CdZnSe (Cd content 62.9%) (F-43m, #216), random solid solution / hybrid DFT (HSE06) / theoretical band gap: 1.79 eV
(Ag0.625Cu0.375)2CdSiS4 (Pmn21, #31), random solid solution / hybrid DFT (HSE06) / theoretical band gap: 2.22 eV
C14H20Br3IN2 (C2/c, #15) / r2SCAN+rVV10 / theoretical band gap: 2.74 eV
Mn3O5 (P-1, #2) / DFT (r2SCAN) / theoretical band gap: 0.00 eV
Ba3Nb0.5As1.5O8 (R-3m, #166), random solid solution / hybrid DFT (HSE06) / theoretical band gap: 6.31 eV
MgSeO3·2H2O (P21/c, #14) / DFT (r2SCAN) / theoretical band gap: 5.34 eV
Ca0.625Sr0.375V4O9 (P4/n, #85), random solid solution / hybrid DFT (HSE06) / theoretical band gap: 3.98 eV
IrMn2Ba3O9 (R-3m, #166) / DFT (r2SCAN) / theoretical band gap: 0.11 eV
Ge0.933Mg0.067Te (R3m, #160), random solid solution / hybrid DFT (HSE06) / theoretical band gap: 0.93 eV
VAcGe3 (P63/mmc, #194) / DFT (r2SCAN) / theoretical band gap: 0.00 eV
Mg4B6O13 (I-43m, #217) / DFT (r2SCAN) / theoretical band gap: 5.57 eV
La2NiPt0.25Ti0.75O6 (P21/c), random alloy / hybrid DFT (HSE06) / theoretical band gap: 4.02 eV
cadmium diarsenide (I4122, #98) / r2SCAN+rVV10 / theoretical band gap: 0.62 eV [expt.: band gap = 1.0 eV (approximate value, crystalline)]
hexagonal perovskite Nb4Ba5O15 / DFT (r2SCAN) / theoretical band gap: 3.21 eV [expt.: band gap = 3.85 eV (layered perovskite)]
LaV0.625Ti0.375O3 (P21/c, #14), random solid solution / hybrid DFT (HSE06) / theoretical band gap: 1.07 eV
AgIn0.633Al0.367O2 (R-3m, #166), random solid solution / hybrid DFT (HSE06) / theoretical band gap: 1.99 eV
(Ba0.875Sr0.125)2SiO4 (Pnma, #62), random solid solution / hybrid DFT (HSE06) / theoretical band gap: 6.41 eV
CuGa0.5B0.5Se2 (I-42d, #122), random solid solution / hybrid DFT (HSE06) / theoretical band gap: 1.99 eV
MgS (F-43m) / DFT (r2SCAN) / theoretical band gap: 4.14 eV
V0.25Pd0.75F3 (C2/c, #15), random solid solution / hybrid DFT (HSE06) / theoretical band gap: 1.17 eV
MgZnSe (Mg content 48.9%) (F-43m, #216), random solid solution / hybrid DFT (HSE06) / theoretical band gap: 2.97 eV
BiTi (P4/nmm, #129) / r2SCAN+rVV10 / theoretical band gap: 0.00 eV
Ge(Se0.896S0.104)2 (Fdd2, #43), random solid solution / hybrid DFT (HSE06) / theoretical band gap: 2.53 eV
(Fe0.875Ga0.125)2O3 (R-3c, #167), random solid solution / hybrid DFT (HSE06) / theoretical band gap: 3.40 eV
GaPAs (As content 89.1%) (F-43m, #216), random solid solution / hybrid DFT (HSE06) / theoretical band gap: 1.50 eV
Mg2Si0.257Sn0.743 (Fm-3m, #225), random solid solution / hybrid DFT (HSE06) / theoretical band gap: 0.36 eV
Y0.75Ca0.25TiO3 (Pnma), random alloy / hybrid DFT (HSE06) / theoretical band gap: 1.43 eV
CaV0.75Ti0.25O3 (Pnma, #62), random solid solution / hybrid DFT (HSE06) / theoretical band gap: 1.74 eV
Ni0.75Mn0.25O (Fm-3m), random alloy / hybrid DFT (HSE06) / theoretical band gap: 3.04 eV
Sn(O0.9405S0.0595)2 (P42/mnm, #136), random solid solution / hybrid DFT (HSE06) / theoretical band gap: 1.70 eV
La0.625Y0.375VO4 (I41/amd, #141), random solid solution / hybrid DFT (HSE06) / theoretical band gap: 4.53 eV
V0.25Ti0.75O2 (C2/m), random alloy / hybrid DFT (HSE06) / theoretical band gap: 2.49 eV